First-principles data

[r2SCAN+U] Cu₃O₄V (space group Pmn2₁): crystallographic density Dx = 5.71 g/cc, energy relative to competing phases = 35 meV per atom
[DFT (r2SCAN)] AgCuPt₂Rb₂ (space group C2/m): crystallographic density Dx = 7.26 g/cc, E_coh = 2.87 eV atom⁻¹
[DFT (r2SCAN)] La₂RuSn (space group Pnma): crystallographic density Dx = 7.16 g/cc, E_coh = 4.93 eV atom⁻¹
[r2SCANh] KLaMg₄N₁₂Zn₁₂ (space group P312): crystallographic density Dx = 5.81 g/cc
[DFT (r2SCAN)] Os₄Tl₃Zr₆ (space group I4/mmm): crystallographic density Dx = 12.20 g/cc, energy relative to competing phases = 65 meV per atom, E_coh = 5.98 eV atom⁻¹, DOS(EF) = 0.44 per eV per atom
[DFT (r2SCAN)] Pd₉Se₈ (space group Fm-3m): crystallographic density Dx = 7.39 g/cc, energy relative to competing phases = 181 meV per atom, DOS(EF) = 1.05 per eV per atom
[DFT (PBEsol)] N₅Ti₂W₃ (space group Ama2): crystallographic density Dx = 12.28 g/cc, energy relative to competing phases = -5 meV per atom, DOS(EF) = 0.23 per eV per atom
[DFT (r2SCAN)] Be₆Cl₄F₁₂Si (space group I-43m): crystallographic density Dx = 2.25 g/cc, energy relative to competing phases = 37 meV per atom, E_coh = 4.90 eV atom⁻¹
[r2SCAN+rVV10] AsF₁₀K₂Sb (space group P1): crystallographic density Dx = 3.53 g/cc, energy relative to competing phases = 25 meV per atom, E_coh = 3.89 eV atom⁻¹
[DFT (r2SCAN)] ThNi2Si2 (space group I4/mmm): crystallographic density Dx = 8.54 g/cc, energy relative to competing phases = 14 meV per atom, E_coh = 5.77 eV atom⁻¹, DOS(EF) = 0.50 per eV per atom; vs measured: density 8.49 g/cm³ (ThCr2Si2 type, X-ray density, X-ray diffraction)
[DFT (r2SCAN)] La3SbN (space group P63/mmc): crystallographic density Dx = 7.01 g/cc, E_coh = 5.07 eV atom⁻¹, DOS(EF) = 0.613 per eV per atom
[r2SCAN+U] GeNiO₆Te (space group P312): crystallographic density Dx = 6.18 g/cc, energy relative to competing phases = 19 meV per atom
[DFT (r2SCAN)] O₆Sn₂Ti (space group P4₂/mnm): crystallographic density Dx = 6.10 g/cc, energy relative to competing phases = 33 meV per atom, E_coh = 5.46 eV atom⁻¹
[r2SCAN+rVV10] TbMgRhIn3 (space group Pmma): crystallographic density Dx = 8.17 g/cc, energy relative to competing phases = -23 meV per atom, DOS(EF) = 0.31 per eV per atom
[DFT (r2SCAN)] C₁₂Sn₉Ta₇Ti₁₁ (space group Cm): crystallographic density Dx = 8.83 g/cc, energy relative to competing phases = 26 meV per atom, E_coh = 6.54 eV atom⁻¹, DOS(EF) = 0.41 per eV per atom
[DFT (r2SCAN)] ErBeAl (space group P63mc): crystallographic density Dx = 6.13 g/cc, energy relative to competing phases = 74 meV per atom, DOS(EF) = 0.14 per eV per atom